DFT results

At the LAK on r²SCAN geometries level, an O atom (bonded to 2 In, 1 Ga and 1 Zn; 3.06 Å from the defect) at an O vacancy holding one H (charge +1; as H on metal; the missing O was bonded to 3 In; nearest metals In at 2.2 Å, In at 2.2 Å, In at 3.0 Å, Zn at 3.2 Å and In at 3.7 Å) in low-density a-InGaZnO₄ model with ρ = 4.75 g·cm⁻³ (remark: such values missed their lab check; a learned potential made the glass) shows an oxygen-17 quadrupolar coupling C_Q of -2.96 MHz.
At the ωB97M-V//ωB97X-D3(BJ) level, the gas-phase ion-pair formation e⁻ + RhMeF → RhF⁻ + CH3⁺ + e⁻ (remark: not checked against measurements; a ground state's spin is unsure) shows a thermodynamic energy threshold E_thr at 0 K of 10.75 eV.
According to DFT-r2SCAN, an asymmetric GB with boundary planes (3 1 7̄) and (1̄ 5̄ 7) and misorientation angle 107° in C54-structured TiSi₂ (with a the shortest axis and c the longest) has an excess volume divided by interface area, δV of 0.20 Å, a nearest-neighbor Si-Si distance (shortest) of 2.30 Å, a closest Si-Ti approach of 2.47 Å and a nearest-neighbor Ti-Ti distance (shortest) of 2.76 Å.
At the r²SCAN+rVV10 level, EtSH adsorbed on amorphous SiO2 with 4.1 F per nm² (coverage 0.69 per nm², intact) (remark: one small patch, and a learned potential made the glass; the surface is metastable, as it has a lower form) shows a net QTAIM charge of the adsorbate of 0.03 e and a vacuum level shift upon adsorption of 0.03 eV.
At the optB88-vdW//rev-vdW-DF2 level, the reaction Ni(iPr-dad)* → Ni* + iPr-dad* on Si-terminated NiSi2(111) (iPr-dad: 1,4-diisopropyl-1,4-diazabutadiene) (remark: the same calculation in rev-vdW-DF2 missed its lab check; the saddle has no imaginary mode on a rigid slab; the barrier may be too low, as DFT didn't follow the whole path) shows a forward activation barrier from the adsorbed reactant of 0.61 eV.
At the r²SCAN+rVV10 level, imidazole adsorbed on bare TiN(100) (coverage 0.86 per nm², intact) (remark: this method missed its lab check) shows an adsorption energy, defined as E(adsorbate/surface) − E(surface) − E(free adsorbate) of -1.14 eV.
According to harmonic transition-state theory on RPBE//rev-vdW-DF2, the dissociation of adsorbed NH₃ into adsorbed NH₂ and H on NH-precovered Mo(110) (7.1 NH per nm²) (1.12 nm² cell) (remark: the layer has a lower arrangement that the search missed; counts from the reactant's rearranged layer; the search may have missed a lower arrangement of the layer; any barrier to entering the layer is left out) has a decadic logarithm of the reactive sticking coefficient at 300 °C in the absence of blocking by the layer of -7.3.
According to harmonic transition-state theory on optB88-vdW//rev-vdW-DF2, CCHC(ads) → CHC(ads) + C(ads) on Ni(111) (remark: the same calculation in rev-vdW-DF2 missed its lab check on barriers) has a log10 kf(200 °C) in s⁻¹ of 0.1, a log10 kf(300 °C) in s⁻¹ of 2.5, a log10 kf(400 °C) in s⁻¹ of 4.1 and a 300 °C reverse rate constant per site at unit coverages, log10(k/s⁻¹) of 4.1.